Calculated properties

## SrGeBr [R-3m, No. 166]
HSE06 results
calculated band gap: 0.2 eV